the aqueous cleavage of the Al-O bond of [Al(OH)3-OSi(OH)3]⁻ (a cluster model of a silicate of Al) by OH⁻, 3 further explicit waters, etchant at 1 mol/L, hydrolysis / LC-ωPBE-D3(BJ)/SMD//B3LYP-D4 (remark: this method missed its lab check; continuum solvation is poor at so high a charge; includes the metal's uptake of water; the metal may hold too few waters; forms with a further bridge, which can be much lower, were left out) / Gibbs free energy change from the separated reactants to the product complex at 25 °C 14.5 kJ mol⁻¹
the aqueous cleavage of the Si-Ge bond of SiH2(GeH3)-GeH3 (a cluster model of SiGe) by F⁻ with NH4⁺, 3 further explicit waters, etchant at 1 mol/L, its parts already together, associative path / ωB97M-V/C-PCM//B3LYP-D4 (remark: this method missed its lab check) / Gibbs free energy change from the separated reactants to the product complex at 25 °C -14.4 kJ mol⁻¹
aqueous cleavage of the Si-O bond of Si(OH)3-OAs(OH)2 (a cluster model of arsenic-doped oxide) by HF with H3PO4, associative mechanism, 3 additional explicit waters, preformed etchant complex at 1 mol/L / ωB97M-V/SMD//B3LYP-D4 (remark: this method missed its lab check) / Gibbs free energy change from the separated reactants to the product complex at 25 °C -1.9 kJ mol⁻¹
aqueous cleavage of the Si-Si bond of SiH(OSiH3)2-SiH3 (a cluster model of silicon's native oxide) by OH⁻ with N(CH3)4⁺, associative mechanism, 3 additional explicit waters, preformed etchant complex at 1 mol/L / r2SCAN-D4/SMD//B3LYP-D4 (remark: this method missed its lab check) / Gibbs free energy change from the separated reactants to the product complex at 25 °C -126.0 kJ mol⁻¹
aqueous Si-O scission with OH⁻ as the etching species (SiF3-OSi(OH)3 cluster for SiO2), etchant 1 mol dm⁻³, 1 additional explicit solvent water, associative mechanism / ωB97M-V/SMD//B3LYP-D4 (remark: this method missed its lab check; with so few waters the separated reactants lie too high, so the etchant seems too reactive) / Gibbs free energy change from the separated reactants to the product complex at 25 °C -109.4 kJ mol⁻¹
aqueous Si-Ge scission with HF2⁻ as the etching species (SiH2(GeH3)-GeH3 cluster for SiGe), without additional explicit water molecules, etchant 1 mol L⁻¹, associative route / DLPNO-CCSD(T)/CBS//B3LYP-D4 plus ωB97M-V/SMD solvation (remark: this method missed its lab check; with so few waters the separated reactants lie too high, so the etchant seems too reactive) / Gibbs free energy change from the separated reactants to the product complex at 25 °C -59.1 kJ mol⁻¹